{"compound": "Ca3Al2Sn3", "space_group": "Pnma", "method": "r²SCAN", "DOS at the Fermi level [per eV per atom]": 0.056}
{"compound": "Ca2NpO6Pb", "space_group": "No. 146", "method": "r²SCAN", "ΔE to next VB (same spin) [eV]": 0.05}
{"compound": "AlTi2Zr", "space_group": "No. 63", "method": "r²SCAN", "elastic tensor component C11 [GPa]": 178, "elastic tensor component C12 [GPa]": 91.2, "elastic tensor component C13 [GPa]": 62.5, "elastic tensor component C22 [GPa]": 136, "elastic tensor component C23 [GPa]": 57.6, "elastic tensor component C33 [GPa]": 201}
{"compound": "Ca2ScHfAs4", "space_group": "P2/m", "method": "r²SCAN", "volume [Å³/atom]": 23.0}
{"compound": "Y2Cu6Ga", "space_group": "P-3m1", "method": "r²SCAN", "B0 [GPa]": 106}
{"compound": "Au3CsK2", "space_group": "No. 123", "method": "r²SCAN", "K quadrupolar coupling magnitude [MHz]": 1.03, "highest pure quadrupole resonance frequency of potassium [MHz]": 0.513}
{"compound": "CuC10N4H4S4Cl2", "space_group": "P-1", "method": "r2SCAN+rVV10", "magnetic moment [μ_B/atom]": 0.00}
{"compound": "Cu3VSe2S2", "space_group": "Cmm2", "method": "r²SCAN", "electric field gradient Vzz at S [×10²¹ V/m²]": -2.47, "ηQ(S)": 0.05, "S quadrupolar coupling magnitude [MHz]": 4.14, "highest pure quadrupole resonance frequency of sulfur [MHz]": 2.07}
{"compound": "LaRu2Ta", "space_group": "No. 123", "method": "r²SCAN", "theoretical bandgap energy [eV]": 0.00}
{"compound": "As2CrCuSr", "space_group": "No. 119", "method": "r²SCAN", "B0 [GPa]": 62}
{"compound": "BaCrCuTe3", "space_group": "No. 63", "method": "r2SCAN+rVV10", "nearest-neighbour Cu–Te distance [angstrom]": 2.58, "nearest-neighbour Cr–Te distance [angstrom]": 2.83, "nearest-neighbour Ba–Te distance [angstrom]": 3.49}
{"compound": "BiTe5Y5", "space_group": "No. 12", "method": "r2SCAN+rVV10", "ε2^inter(3 eV)": 8.0, "ε2^inter(5 eV)": 8.9}
{"compound": "BiGe2Rh5Y2", "space_group": "No. 127", "method": "r²SCAN", "ε2^inter(3 eV)": 12, "ε2^inter(5 eV)": 9.3}
{"compound": "PtYbZn", "space_group": "No. 62", "method": "r²SCAN", "elastic tensor component C11 [GPa]": 140, "elastic tensor component C12 [GPa]": 77.2, "elastic tensor component C13 [GPa]": 64.9, "elastic tensor component C22 [GPa]": 135, "elastic tensor component C23 [GPa]": 105, "elastic tensor component C33 [GPa]": 144}
{"compound": "F8NiSb2", "space_group": "No. 15", "method": "HSE", "theoretical bandgap energy [eV]": 5.77}
{"compound": "CsHgHF6", "space_group": "Cm", "method": "r2SCAN+SOC", "SOC-corrected r2SCAN band gap [eV]": 0.81}